First-principles data

r2SCAN+D3(BJ) predicts that HgZnSi2P4 (I-4) has a hole eff. mass (directional harmonic avg.) of 0.516 mₑ.
HLE17 gives RuNi8 intermetallic (I4/mmm) a total magnetic moment per atom of 0.77 Bohr magnetons per atom.
r2SCAN meta-GGA gives RuCuAl4 (P4/mcc) (remark: doubtful) a volume of 16.5 Å^3/atom.
vdW-DF2 predicts that GaAl3N2P2 (P3m1) ((0001) biaxial strain, ε = +3%) (remark: without LO-TO splitting) has an ω_max(Γ) of 648 cm-1.
r2SCAN meta-GGA gives Hf2N2S (P-3m1) (+0.75% axial strain in the [0001] direction) a calculated E_gap of 1.19 eV.
DFT (PBEsol) predicts that CaZn2In intermetallic (P4/mmm) has a bulk modulus K of 48 GPa.
DFT (PBEsol) gives BaTiO3 (Amm2) (+2.25% shear strain between [001] and [010]) a strain energy of 0.462 meV atom⁻¹ and a shear stress of 0.538 GPa.
PET-OMat-S (machine-learned potential) gives CaO2 (Immm) an average lattice thermal conductivity at room temperature of 9.607 W m⁻¹ K⁻¹ and a Tr(κL)/3 at room temperature with zero isotopic mass variance of 9.695 W m⁻¹ K⁻¹.
HSE06+D3(BJ) predicts that SnS2 (R-3m) has a volume of 21.8 Å^3/atom.
DFT (PBEsol) gives Ba2Ru4Ge2AsP (Amm2) a bulk modulus K of 77 GPa.
r2SCAN+SOC gives fluorite-type PtSn2 (Fm-3m) (-1% biaxial strain in the (111) plane) a N(E) within ~0.2 eV of EF of 0.315 states/eV per atom, an avg. Fermi velocity vF of 8.457 10⁵ m/s, a strain energy of 1.623 meV atom⁻¹ and an average in-plane normal stress (+ tensile, − compressive) of -1.188 GPa.
HSE06 hybrid DFT predicts that Ta3Co intermetallic (P4/mmm) (remark: without LO-TO splitting) has an ω_max(Γ) of 217 cm-1.
r2SCAN meta-GGA gives InGa3P2Sb2 (Pm) (-4.5% axial strain in the [100] direction) (remark: without LO-TO splitting) an ω_max(Γ) of 359 cm-1.
DFT-LDA gives Pb3Sn3SeS5 (Cm) ((100) biaxial strain, ε = -1.5%) a volume of 24.5 Å^3/atom.
BEEF-vdW gives MgCd4Te5 (Imm2) an E_form of -0.54 eV per atom.
r2SCAN meta-GGA predicts that CsHS (P21/m) (at the lattice parameters of RbHS) has an average electronic part of the relative permittivity of 2.982 and a static refractive index n(0) averaged over directions of 1.727.
OFR2 predicts that Ni5Ag (P4/mmm) has a N(E) within ~0.2 eV of EF of 1.333 states/eV per atom, a spin polarization ratio near the Fermi energy of -73.97 % and a maximum site-projected spin moment of 0.682 μ_B.
DFT (PBEsol) gives ScAu intermetallic (P4/nmm) a N(E) within ~0.4 eV of EF of 0.945 states/eV per atom and a maximum zone-centre phonon frequency ω_max of the modelled cell of 219.1 cm-1.
DFT (PBEsol) predicts that IrPtCuGa intermetallic (F-43m) has an elastic constant C44 of 116.4 GPa, a directionally averaged bare plasma frequency of 5.616 eV, a direction-averaged ρλ of 11.91 10⁻¹⁶ Ω m², a Poisson's ratio νH in the Hill approximation of 0.366, a longitudinal sound speed in the polycrystalline material of 4.550 km/s and a polycrystalline transverse sound velocity of 2.091 km/s.
MACE-MPA-0 (machine-learned potential) gives Al4SnO8 (C2/m) a lowest Γ-point phonon frequency excluding acoustic modes (imaginary reported as negative) of 136.2 cm-1.
r2SCAN meta-GGA predicts that CsN3 (cesium nitride) (R-3m) (remark: doubtful: two programs disagree under PBEsol) has a hole eff. mass (directional harmonic avg.) of 2.473 mₑ.
DFT-LDA predicts that ScIn3O6 (scandium indium oxide) (R3) (remark: doubtful: it includes the strain energy of another functional's geometry) has an E_form of -2.41 eV per atom.
r2SCAN+SOC predicts that Hf4GaPb intermetallic (I422) has a calculated E_gap of 0.00 eV.
DFT (PBEsol) gives VMn2Al intermetallic (I4/mmm) (remark: doubtful) a total magnetic moment per atom of 0.49 Bohr magnetons per atom. In the lab, VMn2Al (L2_1 Heusler, Fm-3m) shows a saturation moment per atom of 0.5 μB.